First-principles data

crystal & system & method & remark & initial-state W 4f binding-energy shift (relative to the mean line inside the electrode) [eV] \\
\hline
amorphous Al2O3 between W(110) electrodes & model's only W atom bonded to eight W and two O in the electrode in a stack & PBEsol on r2SCAN geometries & atoms' shifts narrowly missed their lab check; one small model of the interface; the stack has a lower, rebuilt form & 0.36 \\